First-principles data

At the r2SCAN with semicore states level, a Zn atom (bonded to 5 O at 1.92 to 2.49 Å) in am-InGaZnO4 (defect-free, quenched sample 3) (remark: such values missed their lab check; a learned potential made the glass) shows a zinc-67 quadrupolar coupling C_Q of -14.6 MHz.